Simulation summary

formula; symmetry; case; functional; remark; result; expt.
Fe₂CS; #26; -; DFT (PBEsol); -; energy of formation -0.07 eV/atom; -
Fe₅NiO₈; #216; -; SevenNet-l3i5 (machine-learned potential); -; "shear modulus (Hill average) 31.27 GPa; Young's modulus (Hill average) 84.40 GPa; elastic constant C11 114.4 GPa; elastic constant C12 83.24 GPa; elastic constant C44 49.65 GPa; Poisson's ratio (Hill average) 0.350"; -
NaYbSe₂; #166; -2% uniaxial strain along [1-100]; DFT (PBE); -; mean transverse strain 0.501 %; -
cubic BaCl2; Fm-3m; -; DFT (PBE); without LO-TO splitting; top optical phonon 154 cm-1; -
ordered In₀.₅Ga₀.₅P₀.₅Sb₀.₅; #8; -2.4% uniaxial strain along [001]; DFT (PBEsol); -; "lattice constant a 14.05 Å; lattice constant b 4.267 Å; lattice constant c 11.72 Å; density 5.273 g/cm³; mean distance to the nearest neighbour 2.477 Å; shortest distance from Sb to its first shell of neighbours 2.606 Å"; -
SnReTe₄; #187; -; vdW-DF-cx; doubtful: it includes the strain energy of another functional's geometry; energy of formation 0.19 eV/atom; -
CaMgCl4; C2/m; -1% uniaxial strain along [010]; PBE+D3; -; volume 25.1 Å³/atom; -
CdZnNCl; #156; -; PBE+D3(BJ); -; volume 19.9 Å³/atom; -
Zn₆WO₈; #225; at 2 GPa; DFT-LDA; -; "lattice constant a 8.513 Å; density 7.580 g/cm³; mean distance to the nearest neighbour 2.060 Å; shortest distance from Zn to its first shell of neighbours 2.128 Å; longest distance from Zn to its first shell of neighbours 2.133 Å; change in volume -1.411 %"; -
Ti₂Mo₂CN₃; #156; -0.5% uniaxial strain along [0001]; DFT (PBE); -; volume 10.1 Å³/atom; -
ordered CdTe₀.₂₅Se₀.₅S₀.₂₅; #111; -; HSE06 hybrid DFT; -; calculated band gap 1.16 eV; -
Ti₆TaVC₄; #8; at 6 GPa; SevenNet-0 (machine-learned potential); -; volume 12.6 Å³/atom; -
Al₃As₂Sb; #156; on the lattice of Ga3As2Sb; DFT (PBEsol); -; bulk modulus 68 GPa; -
MgZnO2; R-3m; +1.2% biaxial strain in the (0001) plane; DFT (PBEsol); -; static permittivity 17.5; -
ordered W₀.₅Mo₀.₅SSe; #187; +3% biaxial strain in the (0001) plane; r2SCAN+rVV10; -; volume 20.2 Å³/atom; -
ordered In₀.₇₅Al₀.₂₅; #187; -; SevenNet-l3i5 (machine-learned potential); -; volume 25.0 Å³/atom; -
K₂MgMnF₆; #12; -; DFT (PBE); -; lowest optical phonon at the zone centre (negative if imaginary) 81.07 cm⁻¹; -
ordered Zn₀.₅Hg₀.₅S₀.₅Te₀.₅; #25; +4.5% shear strain between [100] and [001]; DFT (PBEsol); -; lowest optical phonon at the zone centre (negative if imaginary) 31.84 cm⁻¹; -
4H-Ag; P63/mmc; -; GFN1-xTB (tight binding); -; bulk modulus 112 GPa; Ag (fcc, Fm-3m): bulk modulus = 100 GPa
ordered K₀.₅Na₀.₅NbO₃; #160; +2.4% shear strain between [0001] and [1-100]; DFT (PBEsol); doubtful; hole mass (harmonic mean over directions) 1.581 m_e; -
Ba2NbSnO6; P4/mmm; -; DFT (PBEsol); -; density of states within about 0.2 eV of the Fermi level 0.298 states/eV per atom; -
Sb₂Se; #129; -; PBE+D3; -; energy of formation 0.14 eV/atom; -
Ba₃SnTi₂O₉; #38; -; MACE-MPA-0+D3(BJ) (machine-learned potential); -; energy of formation -3.03 eV/atom; -
Ga₂CS; #156; -; GW (G0W0 from PBE); -; calculated band gap 1.84 eV; -
Ba₂SnTiO₆; #225; at 3 GPa; HSE06 hybrid DFT; -; calculated band gap 4.75 eV; -
YSeH; P-6m2; +1.5% biaxial strain in the (0001) plane, other dimensions held; revPBE; -; mean electron mass 0.28 m_e; -
La₂FeAlO₆; #148; -; DFT (PBEsol); -; "lattice constant a 5.362 Å; lattice constant c 13.00 Å; density 7.029 g/cm³; mean distance to the nearest neighbour 2.007 Å; shortest distance from La to its first shell of neighbours 2.471 Å; longest distance from La to its first shell of neighbours 2.471 Å"; -
In₆TeS₅; -; 2D sheet, +1.5% uniaxial strain along a shortest lattice vector; r2SCAN+rVV10; doubtful; electron affinity 4.27 eV; -
InAl5As6; Cm; on the lattice of InAl5P6; DFT (PBE); -; calculated smallest direct gap 1.555 eV; -
Cd₂HgF₆; #164; +3% biaxial strain in the (0001) plane; DFT-LDA; doubtful; hole mass (harmonic mean over directions) 8.486 m_e; -
trigonal Te; #152; +3% biaxial strain in the (0001) plane; PBE+D3(BJ); -; strain normal to the (0001) plane -2.336 %; -
ZnAl₂SnO₆; #164; -2% biaxial strain in the (0001) plane; SevenNet-l3i5+D3(BJ) (machine-learned potential); without LO-TO splitting; top optical phonon 892 cm-1; -